Computed values

crystal & case & functional & remark & reaction threshold energy from thermochemistry at 0 K [eV] \\
\hline
the gas-phase dissociative ionization e⁻ + CoCp(CO)(thf) → CoCp(thf)⁺ + CO + 2 e⁻ & thf: tetrahydrofuran & PBE0-D3(BJ)//ωB97X-D3(BJ) & not checked against measurements; a ground state's spin is unsure & 6.90 \\